First-principles data

Q: What does HSE06 give for Cu incorporated on the Ga sublattice (CuGa) in β-gallium sesquioxide (octahedral Ga site, neutral, 2 unpaired electrons)?
A: The Cu–O distance (5th to 6th nearest O atoms) is 2.06 Å and the Cu–O stretching force constant for the 5th to 6th nearest O atoms is 2.3 eV/Å².

Q: What does r2SCAN give for Cu incorporated on the In sublattice (CuIn) in bixbyite diindium trioxide (S6-symmetric In site, charge +2)?
A: The d(Cu–O) for the 6 closest O atoms is 1.97 Å.